At the r2SCAN meta-GGA level, tetragonal V2FeNi9 (space group #123) shows a ρλ product along the least favorable axis of 27.6 ×10⁻¹⁶ Ω m² and a degree of transport spin polarisation of 23 %. At the r2SCAN meta-GGA level, monoclinic Hf2RhGa3 (space group #8) shows a ρλ product along the least favorable axis of 23.5 ×10⁻¹⁶ Ω m². According to r2SCAN meta-GGA, orthorhombic Mg3Cu (space group #62) has a ρλ product along the least favorable axis of 18.1 ×10⁻¹⁶ Ω m². According to r2SCAN meta-GGA, NdCoSi3 (space group I4mm) has a ρλ product along the least favorable axis of 21.3 ×10⁻¹⁶ Ω m². According to r2SCAN meta-GGA, LaMg4Ir (space group Pmma) has a ρλ product along the least favorable axis of 31.5 ×10⁻¹⁶ Ω m². At the r2SCAN meta-GGA level, orthorhombic Ti3RhGe2 (space group #71) shows a ρλ product along the least favorable axis of 19.7 ×10⁻¹⁶ Ω m². At the r²SCAN+rVV10 level, orthorhombic La5In2Te2 (space group #64) shows a ρλ product along the least favorable axis of 54.5 ×10⁻¹⁶ Ω m² and a degree of transport spin polarisation of 46 %. At the r2SCAN meta-GGA level, Tb5Ga3 (space group I4/mcm) shows a ρλ product along the least favorable axis of 64.1 ×10⁻¹⁶ Ω m² and a degree of transport spin polarisation of -19 %. According to r2SCAN meta-GGA, Ti6IrZn5 (space group Cmmm) has a ρλ product along the least favorable axis of 29.2 ×10⁻¹⁶ Ω m². According to r2SCAN meta-GGA, tetragonal Fe2Pd9In (space group #123) has a ρλ product along the least favorable axis of 18.5 ×10⁻¹⁶ Ω m² and a degree of transport spin polarisation of 59 %. According to r2SCAN meta-GGA, MnP-type molybdenum monoarsenide (space group #62) has a ρλ product along the least favorable axis of 27.4 ×10⁻¹⁶ Ω m². According to r2SCAN meta-GGA, Ba5Rh2Zn5 (space group C2/m) has a ρλ product along the least favorable axis of 47.2 ×10⁻¹⁶ Ω m². According to r2SCAN meta-GGA, monoclinic Pd3Pt2Ga2 (space group #12) has a ρλ product along the least favorable axis of 12.8 ×10⁻¹⁶ Ω m². At the r²SCAN+U+rVV10 level, rhombohedral TlAg2MnBr6 (space group #146) shows a ρλ product along the least favorable axis of 90.2 ×10⁻¹⁶ Ω m². At the r2SCAN meta-GGA level, Ba2MgZn3Al4 (space group P-4m2) shows a ρλ product along the least favorable axis of 21.0 ×10⁻¹⁶ Ω m². At the r2SCAN meta-GGA level, orthorhombic Y6Rh2Au (space group #71) shows a ρλ product along the least favorable axis of 40.6 ×10⁻¹⁶ Ω m² and a degree of transport spin polarisation of -10 %. According to r2SCAN meta-GGA, rhombohedral Sc3Ni7Ga2 (space group #166) has a ρλ product along the least favorable axis of 20.7 ×10⁻¹⁶ Ω m². At the r2SCAN meta-GGA level, Zr2CuAl2 (space group C2/m) shows a ρλ product along the least favorable axis of 24.4 ×10⁻¹⁶ Ω m². At the r2SCAN meta-GGA level, orthorhombic Dy3Cu4Ge4 (space group #71) shows a ρλ product along the least favorable axis of 47.2 ×10⁻¹⁶ Ω m². According to r2SCAN meta-GGA, hexagonal CaFeAl9 (space group #194) has a ρλ product along the least favorable axis of 20.9 ×10⁻¹⁶ Ω m². According to r2SCAN meta-GGA, orthorhombic Fe3Pt13 (space group #38) has a ρλ product along the least favorable axis of 15.2 ×10⁻¹⁶ Ω m² and a degree of transport spin polarisation of 51 %. At the r2SCAN meta-GGA level, tetragonal La7Pt16 (space group #121) shows a ρλ product along the least favorable axis of 36.1 ×10⁻¹⁶ Ω m². At the r2SCAN meta-GGA level, tetragonal Ca2CuZn4Ga3 (space group #115) shows a ρλ product along the least favorable axis of 16.2 ×10⁻¹⁶ Ω m². At the r2SCAN meta-GGA level, tetragonal SrScZn2 (space group #123) shows a ρλ product along the least favorable axis of 60.5 ×10⁻¹⁶ Ω m². At the r2SCAN meta-GGA level, orthorhombic Ca3LaB24 (space group #65) shows a ρλ product along the least favorable axis of 76.1 ×10⁻¹⁶ Ω m². At the r2SCAN meta-GGA level, tetragonal Pd7GeSb2 (space group #139) shows a ρλ product along the least favorable axis of 25.5 ×10⁻¹⁶ Ω m². At the r2SCAN meta-GGA level, tetragonal CaPd2In7 (space group #139) shows a ρλ product along the least favorable axis of 19.4 ×10⁻¹⁶ Ω m². According to r2SCAN meta-GGA, hexagonal Zr5Bi (space group #189) has a ρλ product along the least favorable axis of 19.2 ×10⁻¹⁶ Ω m² and a degree of transport spin polarisation of 6 %. At the r2SCAN meta-GGA level, La5IrAu2N (space group Cmc21) shows a ρλ product along the least favorable axis of 55.1 ×10⁻¹⁶ Ω m². According to r2SCAN meta-GGA, tetragonal Mn4Co2GeSi (space group #115) has a ρλ product along the least favorable axis of 35.0 ×10⁻¹⁶ Ω m² and a degree of transport spin polarisation of 90 %. According to r2SCAN meta-GGA, monoclinic Zr4Fe2Ga5 (space group #10) has a ρλ product along the least favorable axis of 28.4 ×10⁻¹⁶ Ω m² and a degree of transport spin polarisation of 16 %. According to r2SCAN meta-GGA, tetragonal Fe2IrPt (space group #139) has a ρλ product along the least favorable axis of 17.7 ×10⁻¹⁶ Ω m².